Compound & Method & Remark & Ag_Ta defect formation energy with chemical potentials from solid Ag and solid Ta [eV] \\
\hline
Al₃Ta(110) slab with one Ag atom substituted at the Ta site 4.0 Å below its Al-terminated surface & RPBE on rescaled rev-vdW-DF2 geometries & the same calculation in rev-vdW-DF2 missed its lab check on pure metals & 1.60 \\